| crystal | symmetry | case | functional | remark | IP [eV] |
|---|---|---|---|---|---|
| Hf2PtSe4Te2 | - | neutral point defect Te_Se (site 2 of 4) in a sheet, supercell size: 27 atoms | DFT-HSE06 | - | 5.12 |
| ordered In0.5Ga0.5P | Cm, no. 8 | (010) surface plane, 8.0 Å slab | DFT-r2SCAN | - | 5.51 |
| Mo4Se7S | R3m | sheet, 1 layer | mBEEF | doubtful | 5.64 |
| Li3TaO4 | C2/m | (010) surface, 7.6 Å film | HISS+SOC | - | 8.57 |
| LiInSi2O6 | C2/c, no. 15 | (001) surface plane, 10.1 Å slab | DFT-r2SCAN | - | 6.24 |
| GaAl2B2N5 | Imm2, no. 44 | (010) surface plane, 21.4 Å slab | sX-LDA | - | 4.89 |
| Ga2Si2O7 | C2/m, no. 12 | (110) surface plane, 4.8 Å slab | HISS | - | 9.74 |
| Ti3Pt2NiGe3 | P3m1, no. 156 | (11-20) surface plane, 8.2 Å slab | DFT-PBEsol | - | 4.25 |
| NpAsS | P4/nmm, no. 129 | (100) surface plane, 3.8 Å slab | DFT-HSE06 | - | 5.14 |
| Cs2UO4 | I4/mmm, no. 139 | (100) surface plane, 10.9 Å slab | DFT-PBEsol | - | 3.40 |
| Cs2NiCl5 | I4mm, no. 107 | (100) surface plane, 7.2 Å slab | DFT-r2SCAN | - | 6.64 |
| TiSnS4 | P2_1/c, no. 14 | (001) surface plane, 12.2 Å slab | OFR2 | - | 5.36 |
| Li2PdI6 | - | K substituting for Li in a sheet, 1 in 8 | AM05 | - | 6.12 |
| RbHgBiBr6 | P312 | (11-20) surface, 3.7 Å film | DFT (LDA) | - | 6.33 |
| Au2ZnAt4 | I-42m, no. 121 | (101) surface plane, 5.7 Å slab | DFT-HSE06 | - | 5.78 |
| BaVF6 | R-3, no. 148 | (11-20) surface plane, 3.7 Å slab | DFT-PBEsol | - | 5.35 |
| KZnP | P6_3/mmc, no. 194 | (11-20) surface plane, 6.1 Å slab | GAM | - | 3.86 |
| CaAlSiN3 | P2_1, no. 4 | (100) surface plane, 9.8 Å slab | N12-SX | - | 4.21 |
| CaMnCl4 | P2/m, no. 10 | two-dimensional crystal, thickness 1 layer | rVV10 | - | 6.60 |
| YHSe2 | - | neutral point defect Vac_Y in a sheet, supercell size: 32 atoms | r2SCAN+D3(BJ)-ATM | doubtful | 5.33 |
| double perovskite Sr2YTaO6 | - | (010) surface plane, 11.7 Å slab | r2SCAN+D3(BJ)-ATM | - | 5.82 |
| CsH | P6_3/mmc, no. 194 | (10-10) surface plane, 11.2 Å slab | DFT (LDA) | - | 2.06 |
| CuAlSe2 | P42/m | (101) surface, 16.7 Å film | DFT-PBEsol | - | 5.69 |
| KIn2ClBr2 | I4/mmm, no. 139 | (110) surface plane, 6.4 Å slab | HLE16 | - | 5.80 |
| ordered Zr0.5Ti0.5I2 | - | point defect Nb_Zr in a sheet, 1-in-6 replacement | HISS | doubtful | 4.59 |
| Ga2S3 | - | two-dimensional crystal | SG4 | - | 6.45 |
| PbTe2 | I4/mcm | (100) surface, 6.9 Å film | DFT-HSE06 | - | 5.00 |
| AcFBrI | - | two-dimensional crystal | HISS | doubtful | 7.73 |
| Ca2ZrO4 | Pbam, no. 55 | (010) surface plane, 19.6 Å slab | DFT (LDA) | - | 5.19 |
| ordered Mg0.25Zn0.75O | I4/mmm, no. 139 | (100) surface plane, 10.6 Å slab | DFT-PBEsol | - | 4.87 |
| SrO | P6_3/mmc, no. 194 | (10-11) surface plane, 14.9 Å slab | r2SCAN+SOC | - | 4.58 |
| InTe | I4/mcm | (101) surface, 5.4 Å film | DFT-PBEsol | - | 4.68 |